Computed values

At the r²SCAN+SOC level, Heusler ErAg2In shows a D(E) averaged from about 0.2 eV below to about 0.2 eV above E_F of 1.192 states/eV per atom, a largest single-site spin moment (m_max) of 2.681 μB and a maximum absolute m_orb over all atomic sites of 1.090 μB.

At the DFT-HSE06 level, the (11-20) surface of trigonal Ta2V2CN3 (space group P3m1) (4.7 Å film) shows a D(E) averaged from about 0.2 eV below to about 0.2 eV above E_F of 0.191 states/eV per atom.

According to HISS, a (10-10) surface slab of Nb2CoAl3 (about 13 Å thick (on the ordered crystal's own axes)) has a D(E) averaged from about 0.2 eV below to about 0.2 eV above E_F of 0.361 states/eV per atom.

According to BEEF-vdW, the (110) surface of VRh (space group P4/mmm) (21.0 Å film) has a D(E) averaged from about 0.2 eV below to about 0.2 eV above E_F of 1.143 states/eV per atom.

According to SCAN+rVV10, the (100) surface of MoNi5 (space group Cmmm) (5.3 Å film) has a D(E) averaged from about 0.2 eV below to about 0.2 eV above E_F of 1.230 states/eV per atom.

At the DFT-HSE06 level, the (11-20) surface of hexagonal Ti2PBi (space group P63/mmc) (9.1 Å film) shows a D(E) averaged from about 0.2 eV below to about 0.2 eV above E_F of 0.320 states/eV per atom.

At the rVV10 level, a sheet of ScGeTe3 (space group P21/m) (2 layers) shows a D(E) averaged from about 0.2 eV below to about 0.2 eV above E_F of 0.530 states/eV per atom.

At the DFT-r2SCAN level, a (110) surface slab of Zr4NS (about 8 Å thick ({100} on the underlying tetragonal axes)) shows a D(E) averaged from about 0.2 eV below to about 0.2 eV above E_F of 0.916 states/eV per atom.

According to HISS, tetragonal ScPd7As2 (space group I4/mmm) has a D(E) averaged from about 0.2 eV below to about 0.2 eV above E_F of 0.319 states/eV per atom.

At the r²SCAN+rVV10 level, the (001) surface of cubic NiSbTe (space group P213) (9.4 Å film) shows a D(E) averaged from about 0.2 eV below to about 0.2 eV above E_F of 0.452 states/eV per atom.

According to OFR2, tetragonal Hf3Ru2Ir (space group P4/mmm) has a D(E) averaged from about 0.2 eV below to about 0.2 eV above E_F of 0.494 states/eV per atom.

At the DFT-PBEsol level, the (001) surface of orthorhombic TiCoAl (space group Cmcm) (6.0 Å film) shows a D(E) averaged from about 0.2 eV below to about 0.2 eV above E_F of 0.901 states/eV per atom.

At the r²SCAN+rVV10+SOC level, the (10-10) surface of hexagonal Sc6RuP2 (space group P-62m) (18.5 Å film) shows a D(E) averaged from about 0.2 eV below to about 0.2 eV above E_F of 0.964 states/eV per atom.

According to DFT-HSE06, the (100) surface of Pd8Cu2In (space group C2/m) (13.2 Å film) (remark: doubtful) has a D(E) averaged from about 0.2 eV below to about 0.2 eV above E_F of 0.443 states/eV per atom.

According to r²SCAN+SOC, the (11-20) surface of rhombohedral IrRh2Pt (space group R-3m) (8.1 Å film) has a D(E) averaged from about 0.2 eV below to about 0.2 eV above E_F of 1.442 states/eV per atom.

According to DFT-HSE06, the (100) surface of Ni4Cu3Al (space group I4/mmm) (5.4 Å film) has a D(E) averaged from about 0.2 eV below to about 0.2 eV above E_F of 0.389 states/eV per atom.

At the DFT-PBEsol level, the (100) surface of orthorhombic Ba2TaAs3 (space group Cmcm) (19.2 Å film) (remark: doubtful) shows a D(E) averaged from about 0.2 eV below to about 0.2 eV above E_F of 0.299 states/eV per atom.

According to DFT-PBEsol, the (001) surface of PdSbF6 (space group Fm-3m) (4.2 Å film) has a D(E) averaged from about 0.2 eV below to about 0.2 eV above E_F of 0.537 states/eV per atom.

At the r²SCAN+SOC level, the (11-20) surface of trigonal Zr2S (space group P-3m1) (7.0 Å film) shows a D(E) averaged from about 0.2 eV below to about 0.2 eV above E_F of 0.910 states/eV per atom.

At the HISS+SOC level, the (110) surface of cubic Ir2ZnAl (space group Fm-3m) (6.3 Å film) (remark: doubtful) shows a D(E) averaged from about 0.2 eV below to about 0.2 eV above E_F of 0.340 states/eV per atom.

At the DFT-PBEsol level, the (0001) surface of trigonal Ni2ZnAl2 (space group P-3m1) (9.7 Å film) shows a D(E) averaged from about 0.2 eV below to about 0.2 eV above E_F of 0.455 states/eV per atom.

At the DFT-r2SCAN level, the (10-10) surface of LaIrSb (space group P-62m) (12.9 Å film) shows a D(E) averaged from about 0.2 eV below to about 0.2 eV above E_F of 0.449 states/eV per atom.

At the DFT-r2SCAN level, the (110) surface of Ag8Ga (space group I4/mmm) (12.1 Å film) shows a D(E) averaged from about 0.2 eV below to about 0.2 eV above E_F of 0.306 states/eV per atom.

At the HSE03 level, the (10-10) surface of rhombohedral Mg4AuZn3 (space group R-3m) (5.3 Å film) shows a D(E) averaged from about 0.2 eV below to about 0.2 eV above E_F of 0.364 states/eV per atom.